MACE-MPA-0 (machine-learned potential) run on Al2Ta2Ti [P4/mbm] finished: shear modulus (Hill average) = 89.26 GPa, Young's modulus (Hill average) = 231.7 GPa, elastic constant C11 = 294.5 GPa, elastic constant C12 = 106.4 GPa, elastic constant C13 = 169.4 GPa, elastic constant C33 = 239.6 GPa
rigid-ion Morse (force field) run on Ca2Ge3O8 [C2/m] finished: shear modulus (Hill average) = 58.37 GPa, Young's modulus (Hill average) = 154.9 GPa, Poisson's ratio (Hill average) = 0.327, longitudinal speed of sound in a polycrystal = 7.021 km/s, transverse speed of sound in a polycrystal = 3.562 km/s, elastic Debye temperature = 521.7 K